Simulation summary

compound; space group; system; theory; remark; result
InAs; F-43m; Sn on In's site at the intrinsic stacking fault on (111), charge +1; r²SCAN (VASP); -; "Q_Bader(Sn), site nearest the fault plane 0.8 e; distance from Sn on the site closest to the fault plane to its nearest As neighbor 2.642 angstrom; off-site shift Δr(Sn) at the site closest to the fault 0.00 angstrom; Q_Bader(Sn), far from the fault 0.8 e; minimum Sn–As distance far from the fault plane 2.643 angstrom; off-site shift Δr(Sn) at a site remote from the fault 0.01 angstrom"
an antiparallel bilayer of PtS2 with its upper layer shifted 5/12 of the cell's long diagonal from AbC CbA stacking; -; at -2% biaxial strain, sites lettered from the bottom, anions in capitals, AbC AcB is at 1/3; r²SCAN+rVV10; not checked against measurements; "total energy minus that of the AbC AcB-stacked structure 11.21 meV per unit cell; vdW gap d_vdW (atomic plane to atomic plane) 3.068 angstrom; electrostatic potential offset between vacuum plateaus (top minus bottom) 55.3 mV"
gas-phase reaction TaCl5 + H2S → TaCl4(SH) + HCl; -; -; transition-state theory on r²SCAN-D4//PBE0-D3(BJ); "not checked against measurements; the saddle lies below the separated products; the barrier from the reactants' complex may be much higher"; "lg(k′/s⁻¹) at 200 °C and 100 Pa coreactant partial pressure, pseudo-first-order 0.6; lg(k′/s⁻¹) at 300 °C and 100 Pa coreactant partial pressure, pseudo-first-order 1.0; lg(k′/s⁻¹) at 400 °C and 100 Pa coreactant partial pressure, pseudo-first-order 1.3"
α-quartz SiO2; P3221; As on the Si site (As(Si)), N↑ − N↓ equivalent to 1 μB at q = 0 and 0 μB at q = -1; HISS; "one charge is never the lowest (negative U); this method missed its lab check"; "acceptor ionization energy (−1/0) 5.07 eV; (−1/0) defect level below the bottom of the conduction band 3.90 eV"
oxygen vacancy (V_O) close to the interface between amorphous ZrO2 and amorphous Al2O3; -; at a depth of 0.3 Å in amorphous Al2O3 from interface 2, with 1 Al and 2 Zr nearest neighbors, E_F = E_VBM of a-ZrO2, relative to molecular O2; HSE; "one site in one model; not checked against measurements"; "defect formation energy in charge state +1 2.61 eV; defect formation energy in charge state 0 6.09 eV"
gas-phase dissociative ionization e⁻ + BMe2(OH2) → BMe2⁺ + H2O + 2 e⁻; -; -; ωB97M-V//ωB97X-D3(BJ); not checked against measurements; reaction threshold energy from thermochemistry at 0 K 6.06 eV
MoOI2 surface species on an MoSi2(112) slab (tetragonal, Si-terminated); -; -; rev-vdW-DF2; some starts fell apart, so it may be short-lived; "vibrational zero-point energy change accompanying adsorption 0.04 eV; sum of net atomic Bader charges over the adsorbate -1.40 e; ΔΦ_ads at an area of 1.24 nm² per adsorbate 0.23 eV; highest unscaled harmonic adsorbate frequency ω_max 660 cm^-1"
adsorbate-free Ru(0001); -; "C atom (in C2H3O; bonded to 3 H and C) of reacted MeCHO (split into C2H3O (on Ru) and H (on Ru)), 0.99 nm⁻² coverage"; PBEsol ΔSCF on r²SCAN+rVV10 geometries; "not checked against measurements; other products may be lower"; core-level C 1s binding-energy shift (relative to C bonded to 3 H and C in gaseous MeCHO, after adding the adsorbate-free surface's work function) -1.95 eV